Computed values

formula; system; functional; remark; result
4H-silicon carbide; (Ga_Si–N_C) defect complex, 4H host, complex of charge 0 spanning the Si site (4 C atoms 1.89–1.90 Å away) and the C site (4 Si atoms 1.88–1.90 Å away); r²SCAN; -; "average Bader charge of 3 Si atoms 2.4 Å from the defect center 2.83 e; average Bader charge of 3 C atoms 2.5 Å from the defect center -2.54 e; average Bader charge of 2 C atoms 3.2 Å from the defect center -2.77 e; average Bader charge of 2 Si atoms 3.2 Å from the defect center 2.78 e; average Bader charge of 3 C atoms 3.8 Å from the defect center -2.78 e; average Bader charge of 3 Si atoms 3.9 Å from the defect center 2.78 e"
amorphous HfO2 with 6.7 F per nm²; "Si atom (bonded to 3 H and N; one of 3 alike) of intact adsorbed trisilylamine, coverage 0.84 per nm²"; r²SCAN on r²SCAN+rVV10 geometries; "one small patch, and a learned potential made the glass; the surface is metastable, as it has a lower form"; "Bader effective charge of silicon in the ground state 2.72 e; atoms-in-molecules (AIM) charge on Si with the core vacancy present and its charge counted 1.94 e; Bader electrons gained by the adsorbate upon core-hole creation (overestimates the charge transfer) 0.13; CLS_max − CLS_min for Si 2p3/2 over like atoms (initial state) 0.28 eV"